[PBE] GeSi4 (Cm), neutral Si vacancy (site 2 of 5), 30-atom cell, Si-rich (remark: doubtful: it includes the strain energy of another functional's geometry): E_form = 3.34 eV
[r2SCAN+rVV10] BN (P-6m2), neutral N vacancy (V_N) (site 2 of 2), in the boron-rich limit, using a cell of 36 atoms: E_form = 5.56 eV
[PBEsol] rock-salt CdS (Fm-3m), neutral S interstitial, 32-atom cell, S-rich: E_form = 1.40 eV
[RPBE] GaTe, neutral Ga-on-Te antisite defect (Ga_Te) in a sheet, in the tellurium-rich limit, using a cell of 36 atoms (remark: doubtful: it includes the strain energy of another functional's geometry): E_form = 2.94 eV
[r2SCAN] SnPbSi10Ge12 (P1), neutral Si vacancy (site 6 of 10), 24-atom cell, from the pure elements: E_form = 2.55 eV
[PET-OMat-S (machine-learned potential)] TiMnPd2Sb2 (R3m), neutral Sb vacancy (V_Sb) (site 2 of 2), relative to the pure elements, supercell of 24 atoms: E_form = 3.16 eV
[PET-OMat-S (machine-learned potential)] W3MoSSe7 (P3m1), neutral Mo self-interstitial (Mo_i), relative to the pure elements, supercell of 36 atoms (remark: doubtful: it includes the strain energy of another functional's geometry): E_form = 3.42 eV
[WC] Nb2C (Pnma), neutral Nb self-interstitial (Nb_i), in the carbon-rich limit, using a cell of 24 atoms (remark: doubtful: it includes the strain energy of another functional's geometry): E_form = 7.24 eV
[PBEsol] AlInGa2P3As (Pm), neutral Ga vacancy (next to 4 P), 32-atom cell, from the pure elements: E_form = 4.14 eV
[r2SCAN] SiGe5N8 (Pm), neutral Ge interstitial, 28-atom cell, from the pure elements (remark: doubtful: it includes the strain energy of another functional's geometry): E_form = 5.19 eV
[PBE] Ti4Nb3Al9 (P4/mmm), neutral Al-on-Ti antisite defect (Al_Ti) (site 3 of 3), relative to the pure elements, supercell of 32 atoms (remark: doubtful: it includes the strain energy of another functional's geometry): E_form = 0.59 eV
[LDA] Cd2Sn3O8 (C2/m), neutral Cd vacancy (V_Cd), relative to the pure elements, supercell of 26 atoms (remark: doubtful: it includes the strain energy of another functional's geometry): E_form = 6.42 eV
[LDA] Sn3SSe5 (P31m), neutral Sn vacancy (V_Sn), relative to the pure elements, supercell of 27 atoms (remark: doubtful: the cell, or its vacuum, may be too small for this result): E_form = 2.72 eV
[PBE+D3(BJ)] Hf2TaS5Se (P3m1), neutral S vacancy (site 2 of 5), 36-atom cell, from the pure elements: E_form = 4.20 eV
[SevenNet-0 (machine-learned potential)] tetragonal BaTiO3, neutral O vacancy (V_O) (next to 1 Ti), relative to the pure elements, supercell of 30 atoms: E_form = 4.90 eV
[MACE-MPA-0 (machine-learned potential)] cubic PdSe2, neutral Pd-on-Se antisite defect (Pd_Se), in the palladium-rich limit, using a cell of 24 atoms: E_form = 0.25 eV